ωB97M-V/SMD//B3LYP-D4 with no outer waters run on aqueous [Cd(C4H5O6)(H2O)6]⁺, capped trigonal prismatic, singlet, ligand bound by 1 carboxyl O, protonated at alcohol O ×2 and carboxyl O; ligand, in any protonation state: L-tartrate finished: intrinsic atomic orbital partial charge on cadmium = 1.59 e, IAO group charge of (2R,3R)-tartrate = -0.71 e, average net charge per water ligand from IAO population analysis = 0.02 e, IAO partial charge of the most positively charged hydrogen atom = 0.434 e